First-principles data

DFT-r2SCAN gives ordered Sr0.5Ca0.5WO4 (No. 82) a calculated minimum direct band gap of 4.763 eV.
DFT-r2SCAN gives AgBa4C2NaO10 (No. 121) (pressure: 12 GPa) a cell volume per atom of 13.3 Å³/atom.